First-principles data

Task: estimate the HSE06 result for a Sc dopant on a B site in monoclinic Al$_7$BN$_8$ (Cm, #8) (alloy with an ordered atomic arrangement) (remark: this charge state isn't settled).
Answer: distance from the Sc atom to its nearest neighbour, N (charge 0) 2.06 Å, displacement of the Sc atom from the lattice site (charge 0) 0.17 Å, distance from the Sc atom to its nearest neighbour, N (charge -2) 2.05 Å and displacement of the Sc atom from the lattice site (charge -2) 0.16 Å